{"compound": "ordered Cd0.75Zn0.25S0.75Te0.25", "space_group": "P3m1, no. 156", "method": "GGA-PBEsol", "volume [Å³ per atom]": 25}
{"compound": "NbRhCo4", "space_group": "F-43m, no. 216", "system": "neutral interstitial H atom, 24-atom cell, from the pure elements", "method": "rev-vdW-DF2", "remark": "doubtful: it includes the strain energy of another functional's geometry", "defect formation energy [eV]": 0.4}
{"compound": "TaW4MoN6", "space_group": "P3m1", "system": "neutral N vacancy (site 3 of 6), 48-atom cell", "method": "GGA-PBEsol", "density of states within about 0.4 eV of the Fermi level [states/eV per atom]": 0.638}
{"compound": "α-WC", "system": "Se atom occupying a C lattice site, 1 in 18", "method": "r²SCAN", "density of states within about 0.4 eV of the Fermi level [states/eV per atom]": 0.112}
{"compound": "V7Ru", "space_group": "I4/mmm", "method": "GGA-PBEsol", "bulk modulus [GPa]": 220}
{"compound": "ordered V2In0.5Al0.5C", "space_group": "P-6m2, no. 187", "method": "GGA-PBEsol", "lowest optical phonon at the zone centre (negative if imaginary) [cm⁻¹]": 83.89}
{"compound": "Sc2PAs", "space_group": "P63/mmc", "method": "TASK", "density of states within about 0.2 eV of the Fermi level [states/eV per atom]": 0.092}
{"compound": "Ru2Co2NiAl5", "system": "slab cut parallel to the (11-20) plane, about 8 Å thick (on the ordered crystal's own axes), with Ga for the outermost Al", "method": "HISS", "calculated band gap [eV]": 0.0}
{"compound": "Cd2MnSbO6", "space_group": "C2/m, no. 12", "system": "Cu atom occupying a Cd lattice site, 1 in 8", "method": "GGA-PBEsol", "remark": "not the ground state", "net spin moment of the cell [μB]": 15, "largest spin moment on one atom [μB]": 3.217}
{"compound": "Y2NbIr3", "space_group": "P63/mmc, no. 194", "system": "Sc atom occupying an Y lattice site, 1 in 12", "method": "r²SCAN", "density of states within about 0.4 eV of the Fermi level [states/eV per atom]": 0.631}
{"compound": "La3Rh2NiSn3", "space_group": "P-62m", "system": "(10-10) surface, 19.4 Å film", "method": "HSE06", "remark": "doubtful: it includes the strain energy of another functional's geometry", "surface energy [J/m²]": 1.1}
{"compound": "BaSrCuGe", "space_group": "R3m, no. 160", "system": "(11-20) facet, 4.3 Å film", "method": "LDA", "remark": "doubtful: it includes the strain energy of another functional's geometry", "surface energy [J/m²]": 0.6}
{"compound": "Heusler ZrNi2Ga", "space_group": "Fm-3m, no. 225", "system": "(110) facet, 4.3 Å film", "experiment": "bulk ZrNi2Ga (L2_1 Heusler, Fm-3m): band gap = 0 eV (a metal, no gap)", "method": "HSE06", "calculated band gap [eV]": 0.0}
{"compound": "HgZn2S3", "space_group": "P3m1", "system": "(11-20) surface, 7.8 Å film", "method": "LDA", "ionization potential [eV]": 6.0}
{"compound": "Nb10Ga6C", "space_group": "P-31m, no. 162", "system": "Sn atom occupying a Ga lattice site, 1 in 12", "method": "SG4", "density of states within about 0.4 eV of the Fermi level [states/eV per atom]": 0.534}
{"compound": "MgLaPd2Ga", "space_group": "I-4m2, no. 119", "system": "Pb atom occupying a Ga lattice site, 1 in 5", "method": "HSE06", "substitution energy [eV]": 0.5}
{"compound": "AgAlSe2", "space_group": "P42/m, no. 84", "system": "(101) facet, 4.3 Å film", "method": "GGA-PBEsol", "surface energy [J/m²]": 0.4}
{"compound": "InGa7PSb7", "space_group": "Cm", "system": "neutral Sb vacancy (site 1 of 7), 32-atom cell, from the pure elements", "method": "HSE06", "remark": "doubtful: it includes the strain energy of another functional's geometry", "defect formation energy [eV]": 2.8}
{"compound": "La3BiS2", "space_group": "P-3m1, no. 164", "system": "(11-20) facet, 6.4 Å film", "method": "GGA-PBEsol", "density of states within about 0.2 eV of the Fermi level [states/eV per atom]": 0.455}
{"compound": "Ta7WC4", "space_group": "Pm, no. 6", "method": "rMS-RPBEl", "density of states within about 0.4 eV of the Fermi level [states/eV per atom]": 0.310}
{"compound": "Mg2Ga", "space_group": "P-62m, no. 189", "method": "r²SCAN-L", "density of states within about 0.4 eV of the Fermi level [states/eV per atom]": 0.401}
{"compound": "Sc4Te3Se", "space_group": "Pm-3m", "method": "rMS-RPBEl", "calculated band gap [eV]": 0.0}
{"compound": "Sn4PbGe3Se2Te6", "space_group": "Pm", "method": "PBE0", "remark": "doubtful: it includes the strain energy of another functional's geometry", "energy of mixing from Sn2Ge2SeTe3 and Sn2Pb2SeTe3 in the R3m structure [meV/atom]": -0.666}
{"compound": "InGa5N5As", "space_group": "Cm, no. 8", "system": "Sn atom occupying a Ga lattice site (site 2 of 5), 1 in 15", "method": "HSE06", "density of states within about 0.4 eV of the Fermi level [states/eV per atom]": 0.059}
{"compound": "Y5Bi4S", "space_group": "I4/m, no. 87", "system": "(001) facet, 9.2 Å film", "method": "r²SCAN+SOC", "work function [eV]": 3.4}
{"compound": "Y2Pt9Sb", "space_group": "P4/mmm, no. 123", "system": "Sn atom occupying a Sb lattice site, 1 in 4", "method": "r²SCAN", "lattice constant a [Å]": 4.083, "lattice constant c [Å]": 12.21, "mean distance from the doped site to its 12 nearest neighbours [Å]": 2.848, "change in volume per atom [%]": -0.131}
{"compound": "moissanite-6H (SiC)", "experiment": "band gap = 2.9 eV (6H)", "method": "RS-DDH", "calculated widest gap near the Fermi level [eV]": 3.029, "calculated gap between filled and empty levels [eV]": 3.029}
{"compound": "CsLiMgS2", "space_group": "I-4m2, no. 119", "method": "PET-OMAD-S (machine-learned potential)", "bulk modulus [GPa]": 27}
{"compound": "CoNi2Cu5", "space_group": "Pm, no. 6", "system": "neutral Ni-on-Cu antisite defect (next to 11 Cu and 1 Ni), 32-atom cell", "method": "GGA-PBEsol", "density of states within about 0.4 eV of the Fermi level [states/eV per atom]": 0.881, "spin polarisation near the Fermi level [%]": -45.03, "net spin moment of the cell [μB]": 9.453, "largest spin moment on one atom [μB]": 1.659}
{"compound": "Cs3Bi2Br9", "space_group": "P-3m1", "system": "Te substituting for Br (next to 2 Bi), 1 in 18", "method": "WC", "net spin moment of the cell [μB]": 1, "largest spin moment on one atom [μB]": 0.762}
{"compound": "orthorhombic CuGeO3", "system": "2D sheet, 1 layer", "method": "HSE12", "remark": "not the ground state", "ionization potential [eV]": 8.5}
{"compound": "IrRhAl4", "space_group": "C2/m, no. 12", "system": "(010) facet, 5.4 Å film", "method": "optB88-vdW", "calculated band gap [eV]": 0.0}